compound, symmetry, case, functional, remark, result
"Si(100)(2×1) with 0.5 ML OH and 0.5 ML H paired on each dimer, with OH confined to one side of the row", -, "surface Si atom (bonded to H and 2 Si, and to C of the adsorbate; 1.4 Å below the adsorbate-free surface's top heavy atom) beside reacted butanal (inserted into a surface Si-Si bond), adsorbate coverage of 0.85 per nm²", r2SCAN+rVV10, other products may be lower, bond distance R(Si–H) 1.50 angstrom; min. Si-Si bond distance 2.34 angstrom; longest Si–Si bond length 2.36 angstrom; interatomic distance of the Si-C bond (substrate to adsorbate) 1.92 angstrom
zinc-blende GaAs, F-43m, "Si on Ga's site next to interstitial H, charge 0, C3v symmetry", DFT (r2SCAN), -, "Si–H bond length at the defect (64-site supercell, single k-point) 1.519 angstrom; net spin magnetic moment 0 Bohr magnetons"
clean (110) surface of RuAl, -, "Si atom (in C6H15NSi; bonded to H and N, and to 2 Ru and Al of the surface) of reacted SiH3(NiPr2) (split into C6H15NSi (on Al and Ru) and 2 × H (on Ru)), adsorbate coverage of 1.00 per nm²", r2SCAN+rVV10, other products may be lower, bond distance R(Si–H) 1.50 angstrom; bond distance R(Si–N) 1.84 angstrom; Si–Ru(surf) bond length 2.36 angstrom; Si–Al(surf) bond length 2.62 angstrom; height relative to the topmost heavy atom of the surface before adsorption 1.9 angstrom
β-Si3N4(0001) surface with 6.0 NH2 and 6.0 NH groups per nm², -, "Si atom (in Cl2HSi; bonded to H and 2 Cl, and to N of the surface) of the adsorbed product of the step N-H* + SiHCl3 → N-SiHCl2* + HCl, adsorbate coverage of 0.67 per nm²", r2SCAN+rVV10, the product may have lower forms, bond distance R(Si–H) 1.47 angstrom; distance from Si to its nearest bonded Cl neighbour 2.06 angstrom; longest Si–Cl bond length 2.07 angstrom; Si–N(surf) bond length 1.67 angstrom; height relative to the topmost heavy atom of the surface before adsorption 1.6 angstrom
monoclinic hafnium oxide, -, "Si(Hf)–H(i), charge state -1, C1 symmetry", HSE06 at r2SCAN's lattice, -, Si–H bond length at the defect 1.401 angstrom
"SiO2 (amorphous, 4.1 surface OH per nm²)", -, "Si atom (bonded to 2 H, and to O of the surface) of intact adsorbed SiH2, adsorbate coverage of 0.69 per nm²", r2SCAN+rVV10, "one small patch, and a learned potential made the glass; the surface is metastable, as it has a lower form; at best metastable, as a reacted form is lower", bond distance R(Si–H) 1.51 angstrom; Si–O(surf) bond length 1.99 angstrom; height relative to the topmost heavy atom of the surface before adsorption -0.3 angstrom
hydroxylated α-Al2O3(0001) termination with 15.3 μ-OH/nm², -, "Si atom (in Cl2HSi; bonded to H and 2 Cl, and to O of the surface) of the adsorbed product of the step O-H* + SiHCl3 → O-SiHCl2* + HCl, adsorbate coverage of 0.73 per nm²", r2SCAN+rVV10, the product may have lower forms, bond distance R(Si–H) 1.46 angstrom; bond distance R(Si–Cl) 2.09 angstrom; Si–O(surf) bond length 1.60 angstrom; height relative to the topmost heavy atom of the surface before adsorption 1.7 angstrom
"NiSi(010) (clean surface, Pnma indexing, b = shortest axis)", -, "Si atom (in Cl2HSi; bonded to H and 2 Cl, and to Si of the surface) of reacted SiHCl3 (split into Cl2HSi (on Ni and Si) and Cl (on Si)), adsorbate coverage of 0.89 per nm²", r2SCAN+rVV10, "the thin slab distorts; the surface is metastable, as it has a lower form; other products may be lower", bond distance R(Si–H) 1.48 angstrom; distance from Si to its nearest bonded Cl neighbour 2.06 angstrom; longest Si–Cl bond length 2.14 angstrom; adsorbate–surface Si–Si bond length 2.31 angstrom; height relative to the topmost heavy atom of the surface before adsorption 2.3 angstrom